KRbS5 [Cm] by LC-ωPBE -> calculated band gap Eg 7.8 eV
RbIrS2 [R3m] by optB88-vdW -> calculated smallest direct gap 1.315 eV
CoPt2Sn [P4/mmm], on the lattice of RhPt2Sn by hybrid DFT (HSE06) -> calculated band gap Eg 0.0 eV
NaScBa2O4 [P4/mmm] by DFT-PBEsol -> conduction-band effective mass 0.42 m₀
NiPdSb [F-43m] by DFT (r2SCAN) -> E_form -0.2 eV atom⁻¹
Al3CoPt2 [P4/mmm], uniaxially strained by +0.75% along [110] by DFT-PBEsol -> density of states within about 0.2 eV of the Fermi energy 0.565 states/eV per atom, strain energy 0.515 meV per atom, uniaxial stress (tension positive) 1.217 GPa
VTlBr6 [C2/m] by DFT-PBEsol -> cell volume per atom 32 A^3/atom
ordered HgS0.75Se0.25 [Pmm2] by DFT-PBEsol -> lowest zone-center optical phonon frequency (negative if imaginary) 20.96 cm⁻¹, average lattice thermal conductivity at room temperature 0.955 W/m·K, lattice thermal conductivity (κxx + κyy + κzz)/3 at room temperature with one isotope per element 0.957 W/m·K